DFT results

formula, symmetry, system, method, remark, result
a free-standing (001) film of 6 cation layers cut from polar orthorhombic (Pca21) ZrO2, -, "polar axis c, 1×2 cell, with 2 × (OH⁻ added on the positive face and H⁺ added on the negative face), doped with 1 Nb for Zr and 1 N for O per 53 Å² cell, dopants in the outermost cation layer at the polarization's positive face", r2SCAN+rVV10, this method missed its lab check; includes a lasting rearrangement of the host, "segregation energy from the film center, negative if favorable -1.122 eV per Nb"
beta-Si3N4, P63/m, "Mg on Si's site next to Ti on Si's site, net spin 0 μB at charge 0 and 1 μB at charge -1, in a metastable form at charge -1", r²SCAN, "the spin is unsure; one vibration describes it poorly; the carrier changes its orbital on the way; the carrier moves to other atoms on the way, and a lower barrier may exist; from an extrapolated curve; such barriers missed their lab check, and real ones can be far lower", "activation barrier for capture of an electron at charge 0, Marcus model 0.05 eV"